Compound & Symmetry & Method & Antimony electric field gradient (V$_{zz}$) [×10²¹ V/m²] & EFG asymmetry (Sb) & Modulus of the antimony nuclear quadrupole coupling e²Qq/h [MHz] & Position of the highest-frequency peak in the antimony NQR spectrum [MHz] \\
\hline
Rh2SbTe3 & Pm & r2SCAN meta-GGA & 28.7 & 0.15 & 377 & 113 \\